Simulation summary

crystal  symmetry  system  functional  remark  result
(001)-oriented CoSiTi surface  No. 62  10.3 Å thick  GGA-PBE  -  average nearest-neighbor distance 2.363 Å; slab thickness d between the centres of the outermost atoms 8.990 Å; minimum interatomic distance 2.241 Å
CrGe$_2$S$_3$  No. 71  -  r²SCAN  -  computed band gap 0.0 eV
Ge$_5$Si$_2$Sn  No. 156  neutral Ge vacancy (V$_\text{Ge}$) (next to 4 Si), 32-site supercell  GGA-PBEsol  -  electronic density of states near the Fermi level (within about 0.4 eV) 0.196 states/eV per atom
Si3Ge2Sn  Imm2  -  GGA-PBEsol  -  cell parameter a 4.014 Å; unit-cell parameter b 4.035 Å; lattice constant c 17.13 Å
SSeSn$_2$Te$_2$  No. 156  -  LDA (VWN)  -  electronic density of states near the Fermi level (within about 0.4 eV) 0.410 states/eV per atom
MoSe$_4$Ta  No. 187  with -0.75% equibiaxial strain applied parallel to (0001)  PBE+D3(BJ)  -  electronic density of states near the Fermi level (within about 0.4 eV) 0.370 states/eV per atom
(100)-oriented As$_2$Ba$_2$Cd surface  No. 36  6.8 Å thick  HSE06@PBE  -  IP 3.8 eV
Al6Ga2P7N  Cm  -  PET-MAD-S 1.6+D3(BJ) (machine-learned potential)  -  longitudinal wave speed c$_L$ in a polycrystal 7.466 km s⁻¹; v$_t$ (polycrystal) 4.281 km s⁻¹; Debye temperature from elastic constants 532.9 K
Li3As  Fm-3m  neutral As vacancy, 64-atom cell  HSEsol  -  computed electronic gap between occupied and empty levels 0.000 eV; highest spin magnetic moment among all atomic sites 0.009 μB
(10$\bar{1}$0)-oriented AsIn$_3$Sb$_2$ surface  No. 164  3.5 Å thick  GGA-PBEsol  doubtful  electronic density of states near the Fermi level (within about 0.2 eV) 0.444 states/eV per atom
CdMg$_2$SSe$_5$Zn$_3$  No. 156  -  PET-OMAD-S (machine-learned potential)  -  C$_{44}$ 13.65 GPa; highest Gamma-point phonon wavenumber of the calculated cell 323.6 cm⁻¹; E$_{mix}$ (ref. Mg$_2$Zn$_4$SSe$_5$ and Mg$_2$Cd$_4$SSe$_5$, both P3m1) 12.91 meV/atom
(100)-oriented O$_4$VW surface  No. 65  13.3 Å thick  GGA-PBE  -  electronic density of states near the Fermi level (within about 0.2 eV) 0.388 states/eV per atom; spin polarization around the Fermi energy 50.52 %; highest spin magnetic moment among all atomic sites 1.265 μB